DFT results

1. slab model of the orthorhombic Pbcn ZrO2 (100) surface (free-standing, 6 cation layers), indexed on a 5.0 × 5.6 × 5.2 Å cell, bare: r²SCAN+rVV10 (remark: not checked against measurements; the Pbcn crystal isn't quite a minimum; it may have no barrier to the lower form; only metastable) absolute in-plane polar displacement of the cations with respect to the anions at mid-film 0.188 Å, out-of-plane polar displacement of cations relative to anions at the film centre (magnitude) 0.013 Å
2. clean W(110) surface, reaction [C2H5S]* + Hf(NMe2)4 → NMe2* + [C2H5S]Hf(NMe2)3 (Hf(NMe2)4 = tetrakis(dimethylamido)hafnium) at a full inhibitor layer of ethanethiol (bound by EtSH → C2H5S* + ½ H2; 6.1 per nm²), 1.48 nm² cell: r²SCAN+rVV10 (remark: not checked against measurements; from a constrained structure, not a true saddle) apparent activation energy relative to the separated reactants 4.27 eV, surface reaction barrier starting from the adsorbed state 4.82 eV
3. gas-phase dissociation tBuI⁻ (in loosely held pieces) → tBu⁻ + I, parent molecule: tert-butyl iodide: ωB97M-V//ωB97X-D3(BJ) (remark: not checked against measurements) E_diss at 0 K 3.27 eV
4. cleavage of the Si–H bond in the Si(GeH3)(OH)2–H cluster model of SiGe by HF2⁻ in aqueous solution, 3 further explicit waters, etchant at 1 mol/L, associative path: ωB97M-V/C-PCM//B3LYP-D4 (remark: this method missed its lab check) ΔG_RC relative to isolated reactants (T = 25 °C) 11.0 kJ mol⁻¹, first transition-state Gibbs energy referenced to infinitely separated reactants (silicon–fluorine bond formation and 2 hydrogen transfers, 25 °C) 53.6 kJ mol⁻¹, Gibbs free energy of the intermediate (adduct) relative to the separated reactants at 25 °C 20.9 kJ mol⁻¹, free energy of the Si–H cleavage/H-transfer transition state TS2 at 25 °C relative to the reactants at infinite separation 54.0 kJ mol⁻¹, relative Gibbs energy of the post-reaction complex (25 °C, separated reactants as zero) -85.3 kJ mol⁻¹
5. aqueous [SbCl3(H2O)] complex, seesaw, singlet: ωB97M-V/SMD//B3LYP-D4 with 12 explicit outer waters total outer-water charge (IAO) 0.09 e
6. P21/c ZrO2 with 6.25% of the cations replaced by Mg, charge-balanced by O vacancies at 3.12% site concentration, clamped to the polar phase's (001) plane at -2% biaxial strain, in its own lowest orientation, one quasi-random Zr30Mg2O62 cell: DFT-r2SCAN (remark: not checked against measurements) smallest of the three pseudocubic lattice parameters 4.976 Å, intermediate pseudocubic lattice parameter 5.152 Å, longest pseudocubic lattice parameter 5.399 Å
7. α-cristobalite SiO2(101) surface with 4.9 single silanol groups per nm², Zr atom (in C7H12NZr; bonded to H, N and 5 C, and to O of the surface) of the adsorbed product of the step O-Zr(C5H5)(NMe2)2* → O-ZrH(C5H5)(NMe2)* + MeN=CH2 (earlier: ZrCp(NMe2)3 binds at O-H and loses NMe2 as HNMe2), coverage 0.61 per nm²: r²SCAN ΔSCF on r²SCAN+rVV10 geometries (remark: not checked against measurements; the product may have lower forms; less sure for a transition metal in a compound) core-level Zr 3d5/2 binding-energy shift (relative to Zr bonded to 3 N and 5 C in gaseous ZrCp(NMe2)3) 1.16 eV, initial-state part of the Zr 3d5/2 shift (relative to Zr bonded to 3 N and 5 C in gaseous ZrCp(NMe2)3) 1.56 eV, final-state (screening) part of the Zr 3d5/2 shift (relative to Zr bonded to 3 N and 5 C in gaseous ZrCp(NMe2)3) -0.40 eV
8. OH-terminated amorphous InGaZnO4 (6.9 OH nm⁻²), surface O atom (bonded to Ga and Zn, and to Ga of the adsorbate; 0.6 Å below the adsorbate-free surface's top heavy atom) beside reacted GaMe3 (split into C2H6Ga (on O) and CH3 (on Ga)), coverage 0.86 per nm²: PBEsol ΔSCF on r²SCAN+rVV10 geometries (remark: its lab check passed, but had no case like this; one small patch, and a learned potential made the glass; the surface is metastable, as it has a lower form; other products may be lower) O 1s XPS binding energy referred to the vacuum level of the surface before adsorption and calibrated to a single measured peak 535.27 eV, O 1s core-level shift with respect to the substrate line 0.62 eV
9. the reaction Ru(dmpd)2* → Ru(CH3C(CH2)CHC(CH2)CH2)(dmpd)* + H* on Ru(10-15), dmpd: 2,4-dimethylpentadienyl: harmonic transition-state theory on rev-vdW-DF2 (remark: this method missed its lab check on barriers) log10 k_f(200 °C) in s⁻¹ 6.4, log10 k_f(300 °C) in s⁻¹ 7.5, log10 k_f(400 °C) in s⁻¹ 8.3, 300 °C reverse rate constant per site at unit coverages, log10(k/s⁻¹) -6.3, log10 γ at 300 °C, γ = reaction probability per gas-surface collision 0.0
10. the reaction AlClF* → AlF* + Cl* on Al/Rh-terminated RhAl(110): r²SCAN+rVV10//rev-vdW-DF2 (remark: the same calculation in rev-vdW-DF2 missed its lab check) activation energy (E_a) relative to the adsorbed reactant state 0.24 eV
11. SiH3(NiPr2) precursor or reactant on an unpassivated α-Al2O3(0001) surface, coverage 0.73 per nm², intact: r²SCAN+rVV10 (remark: not checked against measurements; at best metastable, as a reacted form is lower in r2SCAN+rVV10) energy of adsorption, negative when adsorption is favorable -1.92 eV
12. ZnF2(110) with a single extra ZnF2 formula unit, reaction Zn(hfac)2* → Zn(hfac)2(g) at the added Zn atom (originally bonded to 5 F), 1.65 nm² cell: RPBE//r²SCAN+rVV10 (remark: not checked against measurements; a structure isn't fully relaxed) E_des of the etch product -0.98 eV
13. bare Si(001)-2×1, band of the umbrella of SnH3 bonded to Si (one mode per cell) at the reacting site after the step SnH4(g) → SnH3* + H* (at the two atoms of one dimer (bare Si and bare Si)), 2.4 nm² cell: DFT-PBEsol (remark: not checked against measurements; the product may have lower forms) infrared intensity per cell for polarization perpendicular to the surface 98 km/mol
14. appearance of Cl⁺ from gaseous GeOCl under electron impact (co-products: GeO + 2 e⁻): B2GP-PLYP-D3(BJ)//ωB97X-D3(BJ) (remark: not checked against measurements) 0 K thermochemical threshold energy 13.99 eV
15. Pca2_1 Hf0.5Zr0.5O2 (001) slab in vacuum (6 cation layers), polar axis c, Hf and Zr in alternate planes, with 2 NH3 taken up on each face per 26 Å² cell, faces named by its polarization as cut: HSE06 on r²SCAN+rVV10 geometries (remark: not checked against measurements; the film left that phase as it relaxed, and what it became depends on the search; sensitive to the arrangement of H) vacuum level on the side the polarization points toward minus that on the opposite side -1.21 eV
16. Hf0.5Zr0.5O2:(Lu,Ta) in the polar Pca2₁ phase, on 12.5% and 12.5% of cation sites respectively, stress-free, one quasi-random Hf12Zr12Lu4Ta4O64 cell, uniform polarization reversal with the polar and spacer layers swapping roles: DFT (LDA) (remark: the same calculation in r2SCAN+rVV10 missed its lab check; another path to the same state is lower; real films switch at far lower fields) intrinsic switching field from the maximum slope of the energy path, forward 17.6 MV/cm, ideal coercive field from the steepest point of the switching energy profile, backward 18.7 MV/cm
17. CH3NC(CH3)NCH adsorbed on Co/Si-terminated CoSi(100): rev-vdW-DF2 q_ads (Bader) -0.75 e, ΔΦ_ads at an area of 1.17 nm² per adsorbate -1.11 eV, highest-frequency harmonic mode of the adsorbate 3049 1/cm
18. gas-phase ligand exchange WH2Cp2 + SiH2Cl2 → WHCp2Cl + SiH3Cl: ωB97X-D3(BJ) entropy change of the reaction at 298 K and 1 bar -2.5 J/(mol K), change in zero-point energy on reaction -0.1 kJ mol⁻¹
19. the product complex of the gas-phase protolysis MoOF4 + HCl → MoOClF3 + HF, singlet: ωB97M-V//ωB97X-D3(BJ) (remark: not checked against measurements) enthalpy relative to the separated reactants at 298 K -8.2 kJ mol⁻¹
20. amorphous In-Ga-Zn-O (In:Ga:Zn = 3:1:1), mean spectrum of 32 random O atoms, defect-free, 1 eV broadening, energy scale calibrated to ZnO's measured peak: r²SCAN with a full core hole (remark: not checked against measurements; a learned potential made the glass) maximum cross-section σ_max of the 1st of 2 O K-edge absorption peaks 0.91 Mb, O K-edge XAS peak cross-section (peak 2 of 2) 0.76 Mb
21. isolated He⁰–Kr⁰ atom pair, lowest electronic state found, classical scattering by the repulsive part of the potential, by centre-of-mass energy: scalar-relativistic LDA (remark: the same calculation in r2SCAN missed its lab check on noble gases' repulsion below 80 eV) diffusion cross section at 100 eV 1.62 Å², diffusion cross section at 300 eV 0.759 Å², diffusion cross section at 1000 eV 0.276 Å², diffusion cross section at 3000 eV 0.0968 Å²
22. gas-phase dissociative ionization e⁻ + GaMe3(CO) → GaMe3 + CO⁺ + 2 e⁻: PBE0-D3(BJ)//ωB97X-D3(BJ) (remark: not checked against measurements) 0 K thermochemical threshold energy 14.16 eV
23. Mo(110) surface reaction step MoOCl3(s) + AlH3(s) → AlH3Cl(s) + MoOCl2(s), with (s) denoting an adsorbed surface species: optB88-vdW//rev-vdW-DF2 (remark: this method puts whole depositions too far uphill; a bond is so stretched that an adsorbate may be little more than its pieces) reaction energy with each species adsorbed separately 0.11 eV
24. CsCl-type NiAl(110) / 4 atomic planes of Mo2N (fcc metal with ordered N in half of its octahedral holes)(001) / CsCl-type NiAl(110) junction, listed from the bottom up, matched at 3:2:3 surface cells, strained by up to 3.2%, each crystal's close-packed rows turned from the last one's by 11° then 11°: PBEsol + Landauer transport (remark: the same calculation in r2SCAN missed its lab check on sharp joins of pure metals; an idealized interface) areal resistance 3.04 fΩ m², 1 − T̄ (T̄ = mean electron transmission probability) 75.7 %, Landauer–Büttiker conductance per unit area 0.2491 ×10¹⁵ S/m²
25. *CHCH(O)CHC + *O → *CCHCH(C)O + *OH on Ir(111): optB88-vdW//rev-vdW-DF2 (remark: the same calculation in rev-vdW-DF2 missed its lab check; a much lower path may exist) transition-state energy relative to the separately adsorbed reactants 1.55 eV
26. NbF5 + HI → NbF4I + HF (gas-phase protonolysis): ωB97M-V//ωB97X-D3(BJ) ratio of the Eckart tunneling-corrected to the uncorrected rate constant for the highest TS at 100 °C 1, ratio of the Eckart tunneling-corrected to the uncorrected rate constant for the highest TS at 200 °C 1, ratio of the Eckart tunneling-corrected to the uncorrected rate constant for the highest TS at 300 °C 1, ratio of the Eckart tunneling-corrected to the uncorrected rate constant for the highest TS at 400 °C 1
27. gas-phase dissociation AlHMe2 → AlHMe + CH3: B2GP-PLYP-D3(BJ)//ωB97X-D3(BJ) (remark: not checked against measurements) bond strength (BDE, 0 K) 3.45 eV
28. an isolated pair of neutral Si and Tc atoms, lowest electronic state found, classical scattering by the repulsive part of the potential, by centre-of-mass energy: scalar-relativistic CCSD(T) (remark: not checked against measurements) diffusion cross section at 100 eV 3.69 Å², diffusion cross section at 300 eV 2.25 Å², diffusion cross section at 1000 eV 1.11 Å², diffusion cross section at 3000 eV 0.532 Å²
29. amorphous In-Ga-Zn oxide (In:Ga:Zn = 2:1:1), Zn atom (bonded to 3 O and 1 H; to 5 O without the defect; 1.88 Å from the defect) at an O vacancy holding two H (charge 0; as two H on metals; the missing O was bonded to 2 Ga and 1 Zn; nearest metals Ga at 1.9 Å, Zn at 1.9 Å, Ga at 2.2 Å, Ga at 2.8 Å and In at 3.6 Å): LAK on r²SCAN geometries (remark: such values missed their lab check; a learned potential made the glass; includes a lasting rearrangement of the glass; the sign means little, as η is near 1) C_Q(⁶⁷Zn) 32.7 MHz
30. clean amorphous HfO2 surface, reaction Hf* + ZrCl4(g) → [1 Zr in Hf's place]* + HfCl4(g) at a top Hf atom (originally bonded to 5 O), 1.19 nm² cell: rev-vdW-DF2//r²SCAN+rVV10 (remark: not checked against measurements; one patch of a glass that a learned potential made) ΔE_rxn of the conversion -0.02 eV
31. OH⁻ attack in aqueous solution that breaks the Si–Si bond of Si(OH)-Si at a (111)-type corner of a ten-atom silicon cage passivated with hydrogen, 3 further explicit waters, etchant at 1 mol/L, direct path with no adduct: B3LYP-D4/C-PCM (remark: this method missed its lab check; a lower path may exist) Gibbs free energy at 25 °C of the upper point relative to the lower point (points taken from the ωB97M-V barrier) 91.9 kJ mol⁻¹
32. neutral Rh atom interacting with a second neutral Rh atom in vacuum, lowest electronic state found, relative to the separate atoms: scalar-relativistic LDA (remark: not checked against measurements) interaction energy at a separation of 0.35 Å 8079.6 eV, interaction energy at a separation of 0.4 Å 5535.1 eV, interaction energy at a separation of 0.45 Å 3929.1 eV, interaction energy at a separation of 0.5 Å 2887.7 eV, interaction energy at a separation of 0.6 Å 1643.9 eV, interaction energy at a separation of 0.7 Å 951.4 eV